DFT results

1. Fe on Hf's site in free-standing monolayer 1T-HfS2: HSE06 hybrid DFT (remark: such values missed their lab check) transition level above valence band (-1/-2) 1.87 eV, transition level below conduction band (-1/-2) 0.32 eV, transition level relative to the vacuum level (-1/-2) -5.19 eV
2. wurtzite GaN, Si-on-N substitution, in its lowest form at each charge: HSE06 hybrid DFT (remark: not checked against measurements) transition level above valence band (0/-1) 1.81 eV, pressure coefficient of the transition level's height above the valence band (0/-1) 8 meV/GPa, pressure coefficient of the transition level's depth below the conduction band (0/-1) 30 meV/GPa [measured: GaN (P63mc): defect level above the valence band = 0.19 eV (for Si, acceptor, N site)]
3. BN [F-43m, no. 216], Zn at an interstitial site: DD-RSH-CAM (remark: a lower state may be missing; the guest may have taken a host atom's site; not converged with the cell's size; this method missed its lab check) transition level above valence band (0/-1) 4.65 eV, transition level below conduction band (0/-1) 1.89 eV, transition level above valence band (-1/-2) 5.41 eV, transition level below conduction band (-1/-2) 1.13 eV
4. hafnium atom replacing molybdenum next to a missing selenium atom in a free-standing 2H-MoSe2 monolayer: rev-vdW-DF2 (remark: such values missed their lab check) transition level above valence band (+1/0) -0.21 eV, transition level below conduction band (+1/0) 1.71 eV, transition level relative to the vacuum level (+1/0) -5.75 eV, transition level above valence band (0/-1) 0.50 eV, transition level below conduction band (0/-1) 0.99 eV, transition level relative to the vacuum level (0/-1) -5.03 eV
5. monoclinic HfO2 [P21/c], Pd on Hf's site: G₀W₀@r²SCAN + r²SCAN relaxation energies (remark: less sure for a partly filled d or f shell; an unsure finite-size correction; the host's gap may be too narrow; not converged with the cell's size; not checked against measurements) transition level above valence band (-3/-4) 5.14 eV
6. W_S–V_S complex with the vacancy across the layer in free-standing monolayer 2H-WS2: r²SCAN+rVV10 + spin-orbit coupling (remark: such values missed their lab check) transition level above valence band (+2/+1) -0.83 eV, transition level below conduction band (+2/+1) 2.54 eV, transition level relative to the vacuum level (+2/+1) -6.55 eV, transition level above valence band (+1/0) 0.20 eV, transition level below conduction band (+1/0) 1.51 eV, transition level relative to the vacuum level (+1/0) -5.52 eV
7. 4H-SiC, Fe-on-Si substitution, in its lowest form at each charge: r2SCAN meta-GGA (remark: the spin is unsure; not checked against measurements) transition level above valence band (+1/0) 0.47 eV, pressure coefficient of the transition level's height above the valence band (+1/0) 7 meV/GPa, pressure coefficient of the transition level's depth below the conduction band (+1/0) -5 meV/GPa
8. Co_Mo in free-standing monolayer 2H-MoS2: dielectric-dependent range-separated hybrid r²SCAN (remark: such values missed their lab check) transition level above valence band (0/-1) 1.68 eV, transition level below conduction band (0/-1) 1.07 eV, transition level relative to the vacuum level (0/-1) -4.98 eV, transition level above valence band (-1/-2) 2.63 eV, transition level below conduction band (-1/-2) 0.12 eV, transition level relative to the vacuum level (-1/-2) -4.03 eV
9. alpha-quartz SiO2 [P3_221, no. 154], Pd-on-Si substitution: DD-RSH-CAM (remark: less sure for a partly filled d or f shell; the host's gap may be too wide) transition level above valence band (+1/0) 2.57 eV, transition level below conduction band (+1/0) 8.36 eV, transition level above valence band (0/-1) 4.12 eV, transition level below conduction band (0/-1) 6.81 eV, transition level above valence band (-1/-2) 6.77 eV, transition level below conduction band (-1/-2) 4.16 eV
10. diamond cubic Si [Fd-3m], interstitial Co: DD-RSH-CAM (remark: a lower state may be missing; a less sure level; may be too deep; less sure for a partly filled d or f shell; this method missed its lab check) transition level above valence band (+1/0) 1.08 eV, transition level below conduction band (+1/0) 0.01 eV [measured: Si (Fd-3m): defect level above the valence band = 0.31 eV (for Co, donor, assigned to interstitial Co, site assignment unconfirmed)]
11. iodine ad-atom on a single freestanding sheet of 2H-phase WSe2: rev-vdW-DF2 (remark: such values missed their lab check) transition level above valence band (+1/0) -0.39 eV, transition level below conduction band (+1/0) 1.99 eV, transition level relative to the vacuum level (+1/0) -5.71 eV, transition level above valence band (0/-1) 0.73 eV, transition level below conduction band (0/-1) 0.87 eV, transition level relative to the vacuum level (0/-1) -4.59 eV
12. beta-Si3N4, P-on-N substitution, in its lowest form at each charge: HSE06 hybrid DFT (remark: its two charges lie on unlike sites or axes; not checked against measurements) transition level above valence band (+2/0) 1.61 eV, pressure coefficient of the transition level's height above the valence band (+2/0) -5 meV/GPa, pressure coefficient of the transition level's depth below the conduction band (+2/0) 19 meV/GPa